Os2O3F7 (P2_1/c, No. 14)
functional: r2SCAN+rVV10
mean Bader atomic volume of osmium: 10.0 Å^3
mean Bader atomic volume of oxygen: 14.1 Å^3
mean Bader atomic volume of fluorine: 13.3 Å^3

C6H11Cl5OZr (P-1)
functional: r2SCAN+rVV10
mean Bader atomic volume of zirconium: 11.6 Å^3
mean Bader atomic volume of hydrogen: 6.9 Å^3
mean Bader atomic volume of carbon: 8.2 Å^3
mean Bader atomic volume of oxygen: 14.4 Å^3
mean Bader atomic volume of chlorine: 32.3 Å^3

intermetallic LaPd9Zn3 (C2/m, No. 12)
functional: r2SCAN
mean Bader atomic volume of lanthanum: 19.9 Å^3
mean Bader atomic volume of palladium: 17.1 Å^3
mean Bader atomic volume of zinc: 11.5 Å^3

intermetallic HfPd2Au (P4/mmm, No. 123)
functional: r2SCAN
mean Bader atomic volume of hafnium: 12.7 Å^3
mean Bader atomic volume of palladium: 17.9 Å^3
mean Bader atomic volume of gold: 19.2 Å^3

K2TlI3 (potassium thallium iodide) (Immm, No. 71)
functional: r2SCAN+rVV10
mean Bader atomic volume of potassium: 22.8 Å^3
mean Bader atomic volume of thallium: 34.3 Å^3
mean Bader atomic volume of iodine: 58.8 Å^3

V2Mo4Ge3C3 (C2/c, No. 15)
functional: r2SCAN
mean Bader atomic volume of vanadium: 8.9 Å^3
mean Bader atomic volume of molybdenum: 13.1 Å^3
mean Bader atomic volume of germanium: 17.6 Å^3
mean Bader atomic volume of carbon: 9.9 Å^3

Sr4ZrTi3O12 (strontium zirconium titanium oxide) (P4/mmm, No. 123)
functional: r2SCAN
mean Bader atomic volume of strontium: 16.1 Å^3
mean Bader atomic volume of zirconium: 9.2 Å^3
mean Bader atomic volume of titanium: 6.8 Å^3
mean Bader atomic volume of oxygen: 13.1 Å^3

CrB-type ThIr
functional: r2SCAN
mean Bader atomic volume of thorium: 21.3 Å^3
mean Bader atomic volume of iridium: 25.6 Å^3